Computed values

compound, space group, system, functional, remark, isotropic ²⁷Al hyperfine coupling a [MHz], axial ²⁷Al hyperfine coupling b (A∥ = a + 2b) [MHz]
alpha-alumina, -, "N_O-N_O associate, charge +1, spin 1/2, about C1 symmetry, nucleus: Al with 4 O at 1.76 to 2.22 Å and 2 N at 1.86 to 2.05 Å, 2.05 Å from the atom with the most spin", PBEsol on HSE06 geometries, the isotropic part lacks core polarization, -2.32, 3.71
wurtzite aluminum nitride, P6_3mc, "C_Al, charge 0, spin 1/2, about Cs symmetry, nucleus: Al with 4 N at 1.87 to 1.94 Å, 2.62 Å from the atom with the most spin, mean of 2 alike", HSE06, the isotropic part lacks core polarization, 38.5, 2.26